compound  functional  smallest bond length between C of the adsorbate and Ta of the surface [Å]  smallest bond length between N of the adsorbate and Ta of the surface [Å]  C–H bond length in the adsorbate [Å]  maximum C-N bond length within the adsorbate [Å]
CH3NCH adsorbed on N-terminated ε-TaN(10-11)  rev-vdW-DF2  2.21  2.11  1.10  1.46